First-principles data

- InGaZnO4 (amorphous, low density, 5.53 g/cm³), O atom (bonded to 1 In and 3 Zn; 2.90 Å from the defect) at interstitial H (charge -1; as H on metal; nearest metals In at 2.0 Å, In at 2.0 Å, Zn at 2.4 Å, Zn at 2.9 Å and In at 3.1 Å): r²SCAN (remark: not checked against measurements; a learned potential made the glass; usually not the lowest form at this charge; without the cell's charged background, about 0.2 eV higher per unit of positive charge; with the core hole its sign may differ) O 1s BE shift (initial state only) vs. mean O BE of the defect-free film 0.10 eV, O 1s binding energy shift without final-state effects, relative to the same atom in the absence of the defect -0.02 eV